DFT results

defect chalcopyrite zinc thiogallate, hydrogen in an interstitial position
functional: DD-RSH-CAM
(+1/−1) CTL above the VBM: 3.01 eV
(+1/−1) CTL below the CBM: 1.14 eV

OsSbSe [P21/c, monoclinic], substitutional iodine impurity at the selenium site
functional: HSE06
(+1/0) CTL above the VBM: 1.18 eV
(+1/0) CTL below the CBM: 0.61 eV
(0/−1) CTL above the VBM: 1.22 eV
(0/−1) CTL below the CBM: 0.57 eV